First-principles data

Compound & Case & Functional & Remark & Result \\
\hline
gas-phase abstraction Rh(acac)3 + OH → Rh(CH3C(O)CHC(CH2)O)(acac)2 + H2O & acac: acetylacetonate & transition-state theory with Eckart tunneling on PBE0-D3(BJ)//ωB97X-D3(BJ) & not checked against measurements; overstated, as the saddle lies below the reactants & log10 of the rate constant in cm³ molecule⁻¹ s⁻¹ (100 °C, high-pressure limit) -10.5; log10 of the rate constant in cm³ molecule⁻¹ s⁻¹ (200 °C, high-pressure limit) -11.0; log10 of the rate constant in cm³ molecule⁻¹ s⁻¹ (300 °C, high-pressure limit) -11.3; log10 of the rate constant in cm³ molecule⁻¹ s⁻¹ (400 °C, high-pressure limit) -11.4 \\
the gas-phase oxidative addition Rh(C2H4)Cp + NH3 → RhH(C2H4)(NH2)Cp & - & transition-state theory with Eckart tunneling on r2SCAN-D4//ωB97X-D3(BJ) & the same calculation in ωB97M-V missed its lab check on rates; may be far slower at low pressure & log10 of the rate constant in cm³ molecule⁻¹ s⁻¹ (100 °C, high-pressure limit) -14.4; log10 of the rate constant in cm³ molecule⁻¹ s⁻¹ (200 °C, high-pressure limit) -14.2; log10 of the rate constant in cm³ molecule⁻¹ s⁻¹ (300 °C, high-pressure limit) -14.1; log10 of the rate constant in cm³ molecule⁻¹ s⁻¹ (400 °C, high-pressure limit) -13.9 \\
gas-phase oxygen transfer MoCp2 + N2O → MoOCp2 + N2 & - & transition-state theory with Eckart tunneling on PBE0-D3(BJ)//ωB97X-D3(BJ) & the same calculation in ωB97M-V missed its lab check on rates; spin-contaminated; needs a change of spin, so may be far slower; overstated, as the saddle lies below the reactants & log10 of the rate constant in cm³ molecule⁻¹ s⁻¹ (100 °C, singlet path, high-pressure limit) -11.7; log10 of the rate constant in cm³ molecule⁻¹ s⁻¹ (200 °C, singlet path, high-pressure limit) -12.3; log10 of the rate constant in cm³ molecule⁻¹ s⁻¹ (300 °C, singlet path, high-pressure limit) -12.6; log10 of the rate constant in cm³ molecule⁻¹ s⁻¹ (400 °C, singlet path, high-pressure limit) -12.8 \\
the gas-phase protolysis SiH3N(CH3)2 + HI → SiH3I + HN(CH3)2 & - & transition-state theory with Eckart tunneling on PBE0-D3(BJ)//ωB97X-D3(BJ) & the same calculation in ωB97M-V missed its lab check on rates; overstated, as the saddle lies below the reactants & log10 of the rate constant in cm³ molecule⁻¹ s⁻¹ (100 °C, high-pressure limit) -10.2; log10 of the rate constant in cm³ molecule⁻¹ s⁻¹ (200 °C, high-pressure limit) -10.9; log10 of the rate constant in cm³ molecule⁻¹ s⁻¹ (300 °C, high-pressure limit) -11.4; log10 of the rate constant in cm³ molecule⁻¹ s⁻¹ (400 °C, high-pressure limit) -11.8 \\
gas-phase insertion reaction of SiF$_{2}$ with MoO$_{2}$Br$_{2}$ giving MoO$_{2}$(SiBrF$_{2}$)Br & - & transition-state theory with Eckart tunneling on CCSD(T)//ωB97X-D3(BJ) & the same calculation in ωB97M-V missed its lab check on rates; a lower saddle may exist; part of the path wasn't followed, so the barrier may be higher; may be far slower at low pressure; its basis overbinds saddles with such heavy atoms, so the barrier is probably too low & log10 of the rate constant in cm³ molecule⁻¹ s⁻¹ (100 °C, high-pressure limit) -15.4; log10 of the rate constant in cm³ molecule⁻¹ s⁻¹ (200 °C, high-pressure limit) -15.2; log10 of the rate constant in cm³ molecule⁻¹ s⁻¹ (300 °C, high-pressure limit) -15.1; log10 of the rate constant in cm³ molecule⁻¹ s⁻¹ (400 °C, high-pressure limit) -14.9 \\
gas-phase ligand exchange Ru(C2H5)Cp(CO)2 + BH3 → RuHCp(CO)2 + BH2CH2CH3 & - & transition-state theory with Eckart tunneling on PBE0-D3(BJ)//ωB97X-D3(BJ) & not checked against measurements; part of the path wasn't followed, so the barrier may be higher & log10 of the rate constant in cm³ molecule⁻¹ s⁻¹ (100 °C, high-pressure limit) -23.5; log10 of the rate constant in cm³ molecule⁻¹ s⁻¹ (200 °C, high-pressure limit) -21.4; log10 of the rate constant in cm³ molecule⁻¹ s⁻¹ (300 °C, high-pressure limit) -20.0; log10 of the rate constant in cm³ molecule⁻¹ s⁻¹ (400 °C, high-pressure limit) -19.0 \\
the gas-phase silylation Rh(EtCp)(chd) + SiH4 → Rh(SiH3)(chd) + EtCpH & EtCpH: 1-ethylcyclopentadiene, chd: 1,3-cyclohexadiene & transition-state theory with Eckart tunneling on PBE0-D3(BJ)//ωB97X-D3(BJ) & not checked against measurements; part of the path wasn't followed, so the barrier may be higher & log10 of the rate constant in cm³ molecule⁻¹ s⁻¹ (100 °C, high-pressure limit) -32.6; log10 of the rate constant in cm³ molecule⁻¹ s⁻¹ (200 °C, high-pressure limit) -27.0; log10 of the rate constant in cm³ molecule⁻¹ s⁻¹ (300 °C, high-pressure limit) -24.0; log10 of the rate constant in cm³ molecule⁻¹ s⁻¹ (400 °C, high-pressure limit) -22.3 \\
the gas-phase ligand exchange Ru(C2H5)Cp(CO)2 + SiCl4 → RuCpCl(CO)2 + SiCl3CH2CH3 & - & transition-state theory with Eckart tunneling on ωB97M-V//ωB97X-D3(BJ) & not checked against measurements; part of the path wasn't followed, so the barrier may be higher & log10 of the rate constant in cm³ molecule⁻¹ s⁻¹ (100 °C, high-pressure limit) -34.5; log10 of the rate constant in cm³ molecule⁻¹ s⁻¹ (200 °C, high-pressure limit) -30.5; log10 of the rate constant in cm³ molecule⁻¹ s⁻¹ (300 °C, high-pressure limit) -27.9; log10 of the rate constant in cm³ molecule⁻¹ s⁻¹ (400 °C, high-pressure limit) -26.0 \\
gas-phase reaction Hf(CH3CH(CH3)O)4 + SiH3OH → Hf(CH3CH(CH3)O)3(OSiH3) + CH3CH(CH3)OH & second reactant: a molecular model of a lone silanol, in its smallest model; surface modeled: silica & transition-state theory with Eckart tunneling on r2SCAN-D4//ωB97X-D3(BJ) & not checked against measurements; overstated, as the saddle lies below the reactants & log10 of the rate constant in cm³ molecule⁻¹ s⁻¹ (100 °C, high-pressure limit) -11.2; log10 of the rate constant in cm³ molecule⁻¹ s⁻¹ (200 °C, high-pressure limit) -12.4; log10 of the rate constant in cm³ molecule⁻¹ s⁻¹ (300 °C, high-pressure limit) -13.2; log10 of the rate constant in cm³ molecule⁻¹ s⁻¹ (400 °C, high-pressure limit) -13.7 \\
homogeneous gas reaction TiCl$_{4}$ + CH$_{3}$ → TiCl$_{3}$ + CH$_{3}$Cl (abstraction route) & - & transition-state theory with Eckart tunneling on PBE0-D3(BJ)//ωB97X-D3(BJ) & not checked against measurements & log10 of the rate constant in cm³ molecule⁻¹ s⁻¹ (100 °C, high-pressure limit) -15.4; log10 of the rate constant in cm³ molecule⁻¹ s⁻¹ (200 °C, high-pressure limit) -14.6; log10 of the rate constant in cm³ molecule⁻¹ s⁻¹ (300 °C, high-pressure limit) -14.0; log10 of the rate constant in cm³ molecule⁻¹ s⁻¹ (400 °C, high-pressure limit) -13.6 \\
gas-phase reaction HfCpCl3 + Si(OH)(CH3)(OSiH3)2 → Hf(OSi(CH3)(OSiH3)2)Cl3 + CpH & second reactant: a molecular model of a silanol beside a methyl; surface modeled: a low-k organosilicate & transition-state theory with Eckart tunneling on PBE0-D3(BJ)//ωB97X-D3(BJ) & not checked against measurements; another of the model's groups binds in the highest saddle, which may lie too low & log10 of the rate constant in cm³ molecule⁻¹ s⁻¹ (100 °C, high-pressure limit) -24.6; log10 of the rate constant in cm³ molecule⁻¹ s⁻¹ (200 °C, high-pressure limit) -23.3; log10 of the rate constant in cm³ molecule⁻¹ s⁻¹ (300 °C, high-pressure limit) -22.4; log10 of the rate constant in cm³ molecule⁻¹ s⁻¹ (400 °C, high-pressure limit) -21.8 \\
protonolysis reaction TaF$_{5}$(g) + H$_{2}$O$_{2}$(g) → Ta(OOH)F$_{4}$(g) + HF(g) & - & transition-state theory with Eckart tunneling on r2SCAN-D4//ωB97X-D3(BJ) & the same calculation in ωB97M-V missed its lab check on rates & log10 of the rate constant in cm³ molecule⁻¹ s⁻¹ (100 °C, high-pressure limit) -14.9; log10 of the rate constant in cm³ molecule⁻¹ s⁻¹ (200 °C, high-pressure limit) -14.6; log10 of the rate constant in cm³ molecule⁻¹ s⁻¹ (300 °C, high-pressure limit) -14.4; log10 of the rate constant in cm³ molecule⁻¹ s⁻¹ (400 °C, high-pressure limit) -14.3 \\
the gas-phase oxidative addition Ru(C6H6) + H2O → RuH(C6H6)(OH) & - & transition-state theory with Eckart tunneling on PBE0-D3(BJ)//ωB97X-D3(BJ) (ωB97X-V for some structures) & the same calculation in ωB97M-V missed its lab check on rates; needs a change of spin, so may be far slower; may be far slower at low pressure & log10 of the rate constant in cm³ molecule⁻¹ s⁻¹ (100 °C, singlet path, high-pressure limit) -16.7; log10 of the rate constant in cm³ molecule⁻¹ s⁻¹ (200 °C, singlet path, high-pressure limit) -16.0; log10 of the rate constant in cm³ molecule⁻¹ s⁻¹ (300 °C, singlet path, high-pressure limit) -15.4; log10 of the rate constant in cm³ molecule⁻¹ s⁻¹ (400 °C, singlet path, high-pressure limit) -15.0 \\
gas-phase conversion of WCl$_{5}$ to W(SiH$_{3}$)Cl$_{4}$ via silylation by SiH$_{4}$ with release of HCl & - & transition-state theory with Eckart tunneling on CCSD(T)//ωB97X-D3(BJ) & not checked against measurements; strong spin-orbit coupling is left out; its basis overbinds saddles with such heavy atoms, so the barrier is probably too low & log10 of the rate constant in cm³ molecule⁻¹ s⁻¹ (100 °C, high-pressure limit) -28.8; log10 of the rate constant in cm³ molecule⁻¹ s⁻¹ (200 °C, high-pressure limit) -25.4; log10 of the rate constant in cm³ molecule⁻¹ s⁻¹ (300 °C, high-pressure limit) -23.1; log10 of the rate constant in cm³ molecule⁻¹ s⁻¹ (400 °C, high-pressure limit) -21.5 \\
the gas-phase ligand exchange MoO2Br2 + Zn(C2H5)2 → MoO2(C2H5)Br + Zn(C2H5)Br & - & transition-state theory with Eckart tunneling on ωB97M-V//ωB97X-D3(BJ) & not checked against measurements & log10 of the rate constant in cm³ molecule⁻¹ s⁻¹ (100 °C, high-pressure limit) -17.1; log10 of the rate constant in cm³ molecule⁻¹ s⁻¹ (200 °C, high-pressure limit) -16.9; log10 of the rate constant in cm³ molecule⁻¹ s⁻¹ (300 °C, high-pressure limit) -16.8; log10 of the rate constant in cm³ molecule⁻¹ s⁻¹ (400 °C, high-pressure limit) -16.6 \\
homogeneous gas reaction in which TaCl$_{5}$ and SiH$_{2}$I$_{2}$ swap ligands to yield TaCl$_{4}$I and SiH$_{2}$ClI & - & transition-state theory with Eckart tunneling on ωB97M-V//ωB97X-D3(BJ) & not checked against measurements & log10 of the rate constant in cm³ molecule⁻¹ s⁻¹ (100 °C, high-pressure limit) -25.1; log10 of the rate constant in cm³ molecule⁻¹ s⁻¹ (200 °C, high-pressure limit) -23.1; log10 of the rate constant in cm³ molecule⁻¹ s⁻¹ (300 °C, high-pressure limit) -21.7; log10 of the rate constant in cm³ molecule⁻¹ s⁻¹ (400 °C, high-pressure limit) -20.7 \\
protonolysis reaction WF$_{6}$ + CH$_{3}$CH(CH$_{3}$)OH → W(CH$_{3}$CH(CH$_{3}$)O)F$_{5}$ + HF in the gas phase & - & transition-state theory with Eckart tunneling on PBE0-D3(BJ)//ωB97X-D3(BJ) & the same calculation in ωB97M-V missed its lab check on rates & log10 of the rate constant in cm³ molecule⁻¹ s⁻¹ (100 °C, high-pressure limit) -21.9; log10 of the rate constant in cm³ molecule⁻¹ s⁻¹ (200 °C, high-pressure limit) -20.5; log10 of the rate constant in cm³ molecule⁻¹ s⁻¹ (300 °C, high-pressure limit) -19.5; log10 of the rate constant in cm³ molecule⁻¹ s⁻¹ (400 °C, high-pressure limit) -18.8 \\
the gas-phase protolysis SiH(CH3)3 + HCOOH → SiH(CH3)2(OCHO) + CH4 & - & transition-state theory with Eckart tunneling on ωB97M-V//ωB97X-D3(BJ) & this method missed its lab check on rates & log10 of the rate constant in cm³ molecule⁻¹ s⁻¹ (100 °C, high-pressure limit) -36.7; log10 of the rate constant in cm³ molecule⁻¹ s⁻¹ (200 °C, high-pressure limit) -32.1; log10 of the rate constant in cm³ molecule⁻¹ s⁻¹ (300 °C, high-pressure limit) -29.1; log10 of the rate constant in cm³ molecule⁻¹ s⁻¹ (400 °C, high-pressure limit) -26.9 \\
gas-phase reaction MoOF4 + cyclo[OSiH2OSiH2OSiH2] → MoO(OSiH2OSiH2OSiH2F)F3 & second reactant: a molecular model of a siloxane ring of three Si; surface modeled: silica & transition-state theory with Eckart tunneling on PBE0-D3(BJ)//ωB97X-D3(BJ) (ωB97X-V for some structures) & not checked against measurements & log10 of the rate constant in cm³ molecule⁻¹ s⁻¹ (100 °C, high-pressure limit) -18.7; log10 of the rate constant in cm³ molecule⁻¹ s⁻¹ (200 °C, high-pressure limit) -17.8; log10 of the rate constant in cm³ molecule⁻¹ s⁻¹ (300 °C, high-pressure limit) -17.2; log10 of the rate constant in cm³ molecule⁻¹ s⁻¹ (400 °C, high-pressure limit) -16.7 \\
oxidative addition PtCl2(CO)(g) + CH3CH2I(g) → Pt(C2H5)Cl2I(CO)(g) & - & transition-state theory with Eckart tunneling on PBE0-D3(BJ)//ωB97X-D3(BJ) & the same calculation in ωB97M-V missed its lab check on rates; may be far slower at low pressure; the pair may be trapped as a complex; backside and radical paths weren't searched & log10 of the rate constant in cm³ molecule⁻¹ s⁻¹ (100 °C, high-pressure limit) -15.7; log10 of the rate constant in cm³ molecule⁻¹ s⁻¹ (200 °C, high-pressure limit) -15.5; log10 of the rate constant in cm³ molecule⁻¹ s⁻¹ (300 °C, high-pressure limit) -15.4; log10 of the rate constant in cm³ molecule⁻¹ s⁻¹ (400 °C, high-pressure limit) -15.3 \\
gas-phase ligand-exchange reaction MoCl$_{5}$ + SiH$_{3}$N(CH$_{3}$)$_{2}$ → Mo(N(CH$_{3}$)$_{2}$)Cl$_{4}$ + SiH$_{3}$Cl & - & transition-state theory with Eckart tunneling on ωB97M-V//ωB97X-D3(BJ) & not checked against measurements; overstated, as the saddle lies below the reactants & log10 of the rate constant in cm³ molecule⁻¹ s⁻¹ (100 °C, high-pressure limit) -17.9; log10 of the rate constant in cm³ molecule⁻¹ s⁻¹ (200 °C, high-pressure limit) -17.7; log10 of the rate constant in cm³ molecule⁻¹ s⁻¹ (300 °C, high-pressure limit) -17.5; log10 of the rate constant in cm³ molecule⁻¹ s⁻¹ (400 °C, high-pressure limit) -17.3 \\
homogeneous gas reaction in which TiCl$_{4}$ and Si$_{2}$H$_{6}$ swap ligands to yield TiHCl$_{3}$ and SiH$_{3}$SiH$_{2}$Cl & - & transition-state theory with Eckart tunneling on r2SCAN-D4//ωB97X-D3(BJ) & not checked against measurements & log10 of the rate constant in cm³ molecule⁻¹ s⁻¹ (100 °C, high-pressure limit) -30.0; log10 of the rate constant in cm³ molecule⁻¹ s⁻¹ (200 °C, high-pressure limit) -26.5; log10 of the rate constant in cm³ molecule⁻¹ s⁻¹ (300 °C, high-pressure limit) -24.2; log10 of the rate constant in cm³ molecule⁻¹ s⁻¹ (400 °C, high-pressure limit) -22.5 \\
homogeneous gas reaction WF$_{6}$ + SiH$_{3}$ → WF$_{5}$ + SiH$_{3}$F (abstraction route) & - & transition-state theory with Eckart tunneling on PBE0-D3(BJ)//ωB97X-D3(BJ) & not checked against measurements; strong spin-orbit coupling is left out & log10 of the rate constant in cm³ molecule⁻¹ s⁻¹ (100 °C, high-pressure limit) -15.8; log10 of the rate constant in cm³ molecule⁻¹ s⁻¹ (200 °C, high-pressure limit) -15.1; log10 of the rate constant in cm³ molecule⁻¹ s⁻¹ (300 °C, high-pressure limit) -14.6; log10 of the rate constant in cm³ molecule⁻¹ s⁻¹ (400 °C, high-pressure limit) -14.3 \\
gas-phase addition reaction Ir[MeC(NMe)2](CO)$_{2}$ + SiH$_{4}$ → IrH[MeC(NMe)2](SiH$_{3}$)(CO)$_{2}$ & Me-amd: N,N'-dimethylacetamidinate & transition-state theory with Eckart tunneling on r2SCAN-D4//ωB97X-D3(BJ) & the same calculation in ωB97M-V missed its lab check on rates; may be far slower at low pressure & log10 of the rate constant in cm³ molecule⁻¹ s⁻¹ (100 °C, high-pressure limit) -20.2; log10 of the rate constant in cm³ molecule⁻¹ s⁻¹ (200 °C, high-pressure limit) -18.9; log10 of the rate constant in cm³ molecule⁻¹ s⁻¹ (300 °C, high-pressure limit) -18.0; log10 of the rate constant in cm³ molecule⁻¹ s⁻¹ (400 °C, high-pressure limit) -17.3 \\